DFT results

Task: estimate the rev-vdW-DF2 result for adsorbed CH3CHOH on Ru(0001) bearing 0.6 preadsorbed 4-isopropyltoluene (p-cymene) molecules per nm² (1.59 nm² cell, cymene: p-cymene) (remark: this method missed its lab check on clean surfaces; the clean surface's cell may differ in width).
Answer: E_ads − E_ads(clean surface), positive if weaker 0.12 eV

Q: What does rev-vdW-DF2 give for MoI4 adsorbed on Si-terminated Mo3Si(110) precovered with 3.7 N(CH3)2 per nm² (1.35 nm² cell) (remark: this method missed its lab check on clean surfaces; the layer rearranges into a higher form than its reference, and a lower one may exist; it may split as it lands; the search may have missed a lower arrangement of the layer)?
A: The E_ads − E_ads(clean surface), positive if weaker is 2.29 eV.

Q: What does RPBE//rev-vdW-DF2 give for NH2 on (CH3)3CN/Mo(321) at a precoverage of 3.0 (CH3)3CN/nm² (lateral cell area: 1.67 nm²) (remark: the same calculation in rev-vdW-DF2 missed its lab check on clean surfaces; the layer has a lower arrangement that the search missed; the search may have missed a lower arrangement of the layer; the clean surface's cell may differ in width)?
A: The E_ads − E_ads(clean surface), positive if weaker is 0.38 eV.